- ordered LiAl$_{0.75}$Ga$_{0.25}$Se$_{2}$ [I$\bar{4}$m2]: LDA (remark: doubtful: it includes the strain energy of another functional's geometry) E$_{mix}$ (ref. LiGaSe$_{2}$ and LiAlSe$_{2}$, both P$\bar{4}$m2) 0.386 meV per atom